DFT results

Within PET-MAD corrected by r2SCAN, by heating in classical dynamics, orthorhombic lanthanum orthotantalate (temperature: 1200) is found to have a Ts (first symmetry-changing transition of the MD-averaged structure, DFT-corrected ML potential) of 450 K.
Ba3Sc4O9 (space group R-3m, #166) (temperature: 1200) was studied in PET-MAD corrected by r2SCAN, by heating in classical dynamics, where its Ts (first symmetry-changing transition of the MD-averaged structure, DFT-corrected ML potential) equals 338 K.